First-principles data

| compound | space group | experiment | method | remark | formation enthalpy [eV atom⁻¹] |
|---|---|---|---|---|---|
| Sr3Zn6Sn3PbGe2 | Fmm2, #42 | - | r2SCAN meta-GGA | - | -0.4 |
| PbGe3S2Te2 | R-3m | - | SCAN+rVV10 | doubtful: it includes the strain energy of another functional's geometry | -0.2 |
| MoN | Pnma, #62 | MoN (phase not stated): formation enthalpy = -17 kcal/mol | MACE-MPA-0 (machine-learned potential) | - | -0.4 |
| Ba2Ti13O22 | Cmce, #64 | - | r²SCAN+rVV10 | - | -3.3 |
| MnAu3Ga | P21/m, #11 | - | r²SCAN+rVV10 | doubtful: it includes the strain energy of another functional's geometry | -0.2 |
| Sr12Ag2InGa | Cmmm, #65 | - | GGA-PBEsol | - | -0.2 |
| FeNi4Cu2 | C2/m | - | PET-OMat-S (machine-learned potential) | - | 0.0 |
| NbHf2Te3SSe2 | Cm | - | optB86b-vdW | doubtful: it includes the strain energy of another functional's geometry | -1.0 |
| LaYMn4Si4 | Cmmm | - | PET-OMat-S (machine-learned potential) | - | -0.6 |
| SrAg3Ga | I4mm, #107 | - | r2SCAN meta-GGA | - | -0.2 |
| CuMoF6 | P3 | - | GGA-PBEsol | doubtful | -2.0 |
| LaAg3O4 | Pm-3n | - | SevenNet-0 (machine-learned potential) | - | -1.1 |